KLiCu2Se2 (P-3m1)
functional: r²SCAN + spin-orbit coupling
valence-band spin splitting: 0.00 meV
valence-band spin-splitting constant: 0.00 eV Å
conduction band spin-splitting energy: 0.00 meV
spin-splitting parameter α of the conduction band: 0.00 eV Å

K2Rh2SnO6 (C2/m)
functional: r²SCAN + spin-orbit coupling
valence-band spin splitting: 0.00 meV
valence-band spin-splitting constant: 0.00 eV Å
conduction band spin-splitting energy: 0.00 meV
spin-splitting parameter α of the conduction band: 0.00 eV Å

Ca2Ag3TaO6 (C2/m)
functional: r²SCAN + spin-orbit coupling
valence-band spin splitting: 0.00 meV
valence-band spin-splitting constant: 0.00 eV Å
conduction band spin-splitting energy: 0.00 meV
spin-splitting parameter α of the conduction band: 0.00 eV Å

BaSbO3 (R-3)
functional: r²SCAN + spin-orbit coupling
valence-band spin splitting: 0.00 meV
valence-band spin-splitting constant: 0.00 eV Å
conduction band spin-splitting energy: 0.00 meV
spin-splitting parameter α of the conduction band: 0.00 eV Å

Sn3BrF5 (P21/c)
functional: r²SCAN + spin-orbit coupling
valence-band spin splitting: 0.00 meV
valence-band spin-splitting constant: 0.00 eV Å
conduction band spin-splitting energy: 0.00 meV
spin-splitting parameter α of the conduction band: 0.00 eV Å

C28H37N3O9 (P1)
functional: r²SCAN + spin-orbit coupling
valence-band spin splitting: 0.00 meV
conduction band spin-splitting energy: 0.00 meV

C10H10Cl4I2N2O2U (C2/m)
functional: r²SCAN + spin-orbit coupling
valence-band spin splitting: 0.00 meV
valence-band spin-splitting constant: 0.00 eV Å
conduction band spin-splitting energy: 0.00 meV
spin-splitting parameter α of the conduction band: 0.00 eV Å

C16H12Cl4N2 (P21/c)
functional: r²SCAN + spin-orbit coupling
valence-band spin splitting: 0.00 meV
valence-band spin-splitting constant: 0.00 eV Å
conduction band spin-splitting energy: 0.00 meV
spin-splitting parameter α of the conduction band: 0.00 eV Å

monoclinic Mg2B2O5
functional: r²SCAN + spin-orbit coupling
valence-band spin splitting: 0.00 meV
valence-band spin-splitting constant: 0.00 eV Å
conduction band spin-splitting energy: 0.00 meV
spin-splitting parameter α of the conduction band: 0.00 eV Å

GaTeSe2 (P1)
functional: r²SCAN + spin-orbit coupling
valence-band spin splitting: 59 meV
conduction band spin-splitting energy: 15 meV
spin-splitting parameter α of the conduction band: 0.20 eV Å

Ba4AsH5 (C2/m)
functional: r²SCAN + spin-orbit coupling
valence-band spin splitting: 0.00 meV
valence-band spin-splitting constant: 0.00 eV Å
conduction band spin-splitting energy: 0.00 meV
spin-splitting parameter α of the conduction band: 0.00 eV Å

LaAgTa2O7 (I-4m2)
functional: r²SCAN + spin-orbit coupling
valence-band spin splitting: 50 meV
valence-band spin-splitting constant: 0.22 eV Å
conduction band spin-splitting energy: 0.00 meV

Ba3(BH4)3(BO3) (Cmc21)
functional: r²SCAN + spin-orbit coupling
valence-band spin splitting: 0.00 meV
conduction band spin-splitting energy: 0.00 meV

CuSbS3 (R-3)
functional: r²SCAN + spin-orbit coupling
valence-band spin splitting: 0.00 meV
valence-band spin-splitting constant: 0.00 eV Å
conduction band spin-splitting energy: 0.00 meV
spin-splitting parameter α of the conduction band: 0.00 eV Å

InS (P63/mmc)
functional: r²SCAN + spin-orbit coupling
valence-band spin splitting: 0.00 meV
valence-band spin-splitting constant: 0.00 eV Å
conduction band spin-splitting energy: 0.00 meV
spin-splitting parameter α of the conduction band: 0.00 eV Å

LaGaZrO5 (C2/c)
functional: r²SCAN + spin-orbit coupling
valence-band spin splitting: 0.00 meV
valence-band spin-splitting constant: 0.00 eV Å
conduction band spin-splitting energy: 0.00 meV
spin-splitting parameter α of the conduction band: 0.00 eV Å

Li2AgInCl6 (R3)
functional: r²SCAN + spin-orbit coupling
valence-band spin splitting: 27 meV
conduction band spin-splitting energy: 0.00 meV

C6H10O (P212121)
functional: r²SCAN + spin-orbit coupling
valence-band spin splitting: 0.00 meV
conduction band spin-splitting energy: 1 meV

C8H14ClNO (P21)
functional: r²SCAN + spin-orbit coupling
valence-band spin splitting: 0.00 meV
conduction band spin-splitting energy: 0.00 meV

C9H21CuIN3 (P-1)
functional: r²SCAN + spin-orbit coupling
valence-band spin splitting: 0.00 meV
valence-band spin-splitting constant: 0.00 eV Å
conduction band spin-splitting energy: 0.00 meV
spin-splitting parameter α of the conduction band: 0.00 eV Å

C10H5F3N4S (P-1)
functional: r²SCAN + spin-orbit coupling
valence-band spin splitting: 0.00 meV
valence-band spin-splitting constant: 0.00 eV Å
conduction band spin-splitting energy: 0.00 meV
spin-splitting parameter α of the conduction band: 0.00 eV Å

K3Sc3TiS8 (R-3m)
functional: r²SCAN + spin-orbit coupling
valence-band spin splitting: 0.00 meV
valence-band spin-splitting constant: 0.00 eV Å
conduction band spin-splitting energy: 0.00 meV
spin-splitting parameter α of the conduction band: 0.00 eV Å

KGaCl4 (Pnma)
functional: r²SCAN + spin-orbit coupling
valence-band spin splitting: 0.00 meV
valence-band spin-splitting constant: 0.00 eV Å
conduction band spin-splitting energy: 0.00 meV
spin-splitting parameter α of the conduction band: 0.00 eV Å

C10H10CdCl4N2 (C2/c)
functional: r²SCAN + spin-orbit coupling
valence-band spin splitting: 0.00 meV
valence-band spin-splitting constant: 0.00 eV Å
conduction band spin-splitting energy: 0.00 meV
spin-splitting parameter α of the conduction band: 0.00 eV Å